Simulation summary

formula	space group	functional	remark	maximum local magnetic moment [μB]	magnetisation μ0M [T]	absolute spin polarisation at the Fermi level [%]	ferromagnetic stabilization energy relative to the lowest competing magnetic order [meV per magnetic atom]
Mn₂Fe₂₁B₆	Fm3̄m, cubic	DFT-r2SCAN	the magnetic order is undecided	3.81	1.61	29	-11